Simulation summary

| formula | symmetry | functional | barrier to sliding [meV/Å²] | barrier to sliding, at the harder gap if there are two [meV/Å²] |
|---|---|---|---|---|
| YSiI | P-3m1 | r²SCAN+rVV10 | 1.10 | 1.10 |
| YAlCl | P-3m1 | r²SCAN+rVV10 | 2.38 | 2.38 |